First-principles data

Calculations on NiCoS2 (P-4m2, No. 115) (+1.5% strain applied along the [100] axis) with r²SCAN+rVV10 yield a density of states within about 0.4 eV of the Fermi level of 0.674 states/eV per atom, a highest zone-centre vibration of the computed cell of 342.7 cm⁻¹, a largest spin moment on one atom of 1.865 μB, an energy relative to the unstrained cell of 1.443 meV/atom and a uniaxial stress, positive in tension of 1.830 GPa.

With DFT-PBEsol, we obtain for TaPt (Pmma, No. 51) a density of states within about 0.4 eV of the Fermi level of 0.744 states/eV per atom and a highest zone-centre vibration of the computed cell of 199.1 cm⁻¹.

Calculations on Mo2Sn3Pb (Fmm2, No. 42) with DFT-r2SCAN yield a density of states within about 0.4 eV of the Fermi level of 0.465 states/eV per atom, a highest zone-centre vibration of the computed cell of 212.3 cm⁻¹ and an energy of mixing from MoSn2 and MoPb2 in the I4/mcm structure of 10.81 meV/atom.

Calculations on Pd3Au (R-3m) with DFT-HSE06 yield a density of states within about 0.4 eV of the Fermi level of 0.847 states/eV per atom.

With DFT (LDA), we obtain for ordered PdAl0.5Ga0.5 (P4/mmm, No. 123) a density of states within about 0.4 eV of the Fermi level of 0.326 states/eV per atom.

With r²SCAN+SOC, we obtain for Pd3AgAuSn (Pm) a density of states within about 0.4 eV of the Fermi level of 0.298 states/eV per atom and an energy of mixing from Pd3Ag2Sn and Pd3Au2Sn in the Cmmm structure of -6.097 meV/atom.

With DFT-PBEsol, we obtain for ScTi (Pmma, No. 51) a density of states within about 0.4 eV of the Fermi level of 1.427 states/eV per atom, a shear modulus (Hill average) of 38.35 GPa, a Young's modulus (Hill average) of 98.92 GPa, a highest zone-centre vibration of the computed cell of 259.5 cm⁻¹, an energy of mixing from Ti and Sc in the P63/mmc structure of 79.42 meV/atom and a Poisson's ratio (Hill average) of 0.290.

Calculations on B2 CoGa with DFT (LDA) yield a density of states within about 0.4 eV of the Fermi level of 0.617 states/eV per atom.

With rev-vdW-DF2, we obtain for TaNbPt2Au8 (C2/m, No. 12) (lattice parameters set to TaNbPt2Pd8 values) a density of states within about 0.4 eV of the Fermi level of 0.655 states/eV per atom.

With DFT-r2SCAN, we obtain for MnFe5 (P2/m) (remark: doubtful: the cell isn't fully relaxed) a density of states within about 0.4 eV of the Fermi level of 0.938 states/eV per atom, a spin polarisation near the Fermi level of -45.39 % and a largest spin moment on one atom of 3.152 μB.

Calculations on sodium ozonide (Imm2, No. 44) with DFT-PBEsol yield a density of states within about 0.4 eV of the Fermi level of 0.394 states/eV per atom and a highest zone-centre vibration of the computed cell of 1079 cm⁻¹.

Calculations on GaAl2NAs2 (Cm, No. 8) with HSE12 yield a density of states within about 0.4 eV of the Fermi level of 0.048 states/eV per atom.